Task: estimate the r²SCAN+rVV10 result for a surface Ga atom (bonded to 3 O, and to Cl of the adsorbate; 1.3 Å below the adsorbate-free surface's top heavy atom) beside reacted Si2Cl6 (split into Cl5Si2 (on O) and Cl (on Ga)) on amorphous InGaZnO4 with 6.9 OH per nm² (coverage 0.86 per nm²) (remark: one small patch, and a learned potential made the glass; the surface is metastable, as it has a lower form; other products may be lower).
Answer: shortest bond length Ga-O 1.82 Å, longest bond length Ga-O 1.89 Å and bond length Ga-Cl (to the adsorbate) 2.19 Å